CaAl2Se4 (#66); HSEsol; calculated Eg: 3.83 eV
B-type Nd2O3 (C2/m); PBEsol (remark: 4f levels left out); calculated Eg: 3.59 eV; vs experiment: Nd2O3 (P-3m1): band gap = 4.6 eV
SrLa2Ga2O7 (#139); PBE0; calculated Eg: 5.44 eV
Ra2BiTaO6 (#139); HSE06; calculated Eg: 3.95 eV
Ti2Mn3Ga (#12); r2SCAN; calculated Eg: 0.00 eV
Cs3Ca2Br7 (#139); r2SCAN0; calculated Eg: 6.62 eV
ThIrB (#19); r2SCAN; calculated Eg: 0.00 eV
Pr2CoPtO6 (#14); r2SCAN+U (remark: 4f levels left out); calculated Eg: 2.25 eV